Simulation summary

formula, space group, case, functional, remark, static dielectric constant
CsLiTeCl6, P312, -, DFT-PBEsol, -, 8.6
TeSe3O12, "P2, #3", under +4.5% shear between [001] and [010], DFT-PBEsol, doubtful, 14.3
Mg5AsP7, "Cm, #8", -, DFT-PBEsol, doubtful, 23.5
AlB2N2P, "I-4m2, #119", -, DFT-PBEsol, doubtful, 11.4
TiZrCa2O6, "C2/m, #12", -, DFT-r2SCAN, doubtful: two programs disagree under PBEsol, 86.6
NaP3, I4/mcm, -, r²SCAN+D3(BJ)-ATM, doubtful, 16.5
ZnPtF6, "R-3, #148", -, DFT-r2SCAN, -, 5.5
chalcopyrite silver aluminum diselenide, -, +1% [001] uniaxial strain, DFT-r2SCAN, -, 8.4
LaCsS2O8, "P-3m1, #164", -, DFT-PBEsol, -, 7.9
Zn2As2O7, C2/c, -, DFT-r2SCAN, -, 8.8
ScSbO4, "P21/c, #14", -, DFT-r2SCAN, -, 15.0
Sn2PbBaF8, "Imm2, #44", -, DFT-r2SCAN, -, 16.4
MgCs2Br4, "I4/mmm, #139", -, DFT-r2SCAN, -, 7.1
Au2InAsS4, "P1, #1", at 2 GPa, DFT-r2SCAN, -, 13.6
Zn2Mg3Se5, "I-4m2, #119", "+3% [110] uniaxial strain, lateral dimensions fixed", DFT-r2SCAN, -, 8.1
Ag3CuBa2O4, "C2/m, #12", -, DFT-PBEsol, -, 18.2